Computed values

We ran PBEsol on r2SCAN geometries on one Y interstitial in FSG (SiOF) with 7% F (Fermi energy at midgap) (remark: not checked against measurements; the glass is a bond-switching model) and found that its energetically favored charge state is 1 e. We ran PBEsol on r2SCAN geometries on an excess Ge atom in non-crystalline TiO2 (Fermi energy at midgap) (remark: not checked against measurements; a learned potential made the glass) and found that its energetically favored charge state is 4 e. When an additional Sn atom dissolved in a-SiC:H (42% H) (Fermi energy at midgap) is calculated with HSE06 on r2SCAN geometries (remark: not checked against measurements; the glass is a bond-switching model; no lower charge was tried), the energetically favored charge state is 0.00 e. We ran HSE06 on r2SCAN geometries on an excess Co atom in non-crystalline Na2Si2O5 (Fermi energy at midgap) (remark: not checked against measurements; a learned potential made the glass) and found that its energetically favored charge state is 2 e. When Sn_In substitutional defect at a 30° Shockley partial with P core in cubic InP (indium monophosphide) (space group F-43m, #216) (Burgers vector 1/6⟨112⟩, line along ⟨110⟩, glide plane (111), core structure: glide set, with its core atoms paired along the line, one defect per 16.7 Å of line) is calculated with HSE06 on r2SCAN geometries (remark: not checked against measurements), the stable q (core site, E_F − E_V = E_g/2) is 1 e and the most stable charge state in the bulk with the Fermi level at mid-gap is 1 e. We ran r2SCAN+rVV10 on r2SCAN geometries on an excess Ni atom in non-crystalline Hf2Si2O5N2 (Fermi energy at midgap) (remark: not checked against measurements; a learned potential made the glass) and found that its energetically favored charge state is 0.00 e. We ran r²SCAN on an excess Rh atom in non-crystalline GeO2 (Fermi energy at midgap) (remark: not checked against measurements; a learned potential made the glass) and found that its energetically favored charge state is 1 e. We ran HSE06 on r2SCAN geometries on a single W impurity atom in a bond-switched amorphous SiO2 network at ordinary density (Fermi energy at midgap) (remark: not checked against measurements; the glass is a bond-switching model; no lower charge was tried) and found that its energetically favored charge state is 1 e. When Ge on P's site at the B core of the 30° Shockley partial in BP (space group F-43m) (Burgers vector 1/6⟨112⟩, line along ⟨110⟩, glide plane (111), core structure: glide set, with its core atoms paired along the line, one defect per 12.8 Å of line) is calculated with HSE06 on r2SCAN geometries (remark: not checked against measurements), the stable q (core site, E_F − E_V = E_g/2) is -1 e and the most stable charge state in the bulk with the Fermi level at mid-gap is -1 e. We ran HSE06 on r2SCAN geometries on Na on Cd's site at the Te core of the Frank partial of interstitial type in cubic CdTe (cadmium(II) telluride) (space group F-43m, #216) (b = 1/3⟨111⟩, line direction ⟨110⟩, stacking fault on (111), lowest-energy core structure found, one defect per 18.5 Å of dislocation line) (remark: not checked against measurements) and found that its stable q (core site, E_F − E_V = E_g/2) is -1 e and its most stable charge state in the bulk with the Fermi level at mid-gap is -1 e. When sulfur replacing silicon at the Frank partial dislocation bordering an inserted extra plane in cubic Si (elemental silicon) (space group Fd-3m, #227) (Burgers vector 1/3⟨111⟩, line along ⟨110⟩, fault plane (111), core structure: 5/7 ring, with every atom fourfold, one defect per 15.4 Å of line) is calculated with HSE06 on r2SCAN geometries (remark: not checked against measurements), the stable q (core site, E_F − E_V = E_g/2) is 0.00 e, the most stable charge state in the bulk with the Fermi level at mid-gap is 1 e, the charge transition level ε(+1/0) at the dislocation core, relative to the bulk VBM is 0.54 eV, the Fermi level above the bulk VBM at which the defect in the bulk changes between charge states +2 and +1 is 0.55 eV and the Fermi level above the bulk VBM at which the defect in the bulk changes between charge states +1 and 0 is 0.92 eV. When an excess Mo atom in non-crystalline MgAl2O4 (Fermi energy at midgap) is calculated with r2SCAN+rVV10 on r2SCAN geometries (remark: not checked against measurements; a learned potential made the glass; a higher charge may be more stable), the energetically favored charge state is 3 e. When Na_i at the 90° Shockley partial in cubic Ge (germanium) (space group Fd-3m, #227) (Burgers vector 1/6⟨112⟩, line along ⟨110⟩, glide plane (111), core structure: glide set, with the double-period reconstruction, one defect per 16.1 Å of line) is calculated with HSE06 on r2SCAN geometries (remark: not checked against measurements; an electronic state is unsure), the stable q (core site, E_F − E_V = E_g/2) is 1 e and the most stable charge state in the bulk with the Fermi level at mid-gap is 1 e. We ran PBEsol on r2SCAN geometries on an excess K atom in non-crystalline HfSiO4 (Fermi energy at midgap) (remark: not checked against measurements; a learned potential made the glass) and found that its energetically favored charge state is 1 e. We ran DD-PBE0 on r2SCAN geometries on an interstitial silver impurity in amorphous hydrogenated carbon (a-C:H, 36% H) (Fermi energy at midgap) (remark: not checked against measurements; the glass is a bond-switching model; charge or spin leaves the guest in some cells; an electronic state is unsure) and found that its energetically favored charge state is 0.00 e. We ran HSE06 on r2SCAN geometries on Cl_Te substitutional defect at a 30° Shockley partial with Zn core in cubic ZnTe (zinc telluride) (space group F-43m, #216) (Burgers vector 1/6⟨112⟩, line along ⟨110⟩, glide plane (111), core structure: glide set, unreconstructed, one defect per 17.3 Å of line) (remark: not checked against measurements) and found that its stable q (core site, E_F − E_V = E_g/2) is -1 e, its most stable charge state in the bulk with the Fermi level at mid-gap is 1 e and its Fermi level above the bulk VBM at which the defect in the bulk changes between charge states +1 and -1 is 1.79 eV. When one Tl interstitial in FSG (SiOF) with 7% F (Fermi energy at midgap) is calculated with DD-PBE0 on r2SCAN geometries (remark: not checked against measurements; the glass is a bond-switching model), the energetically favored charge state is 1 e.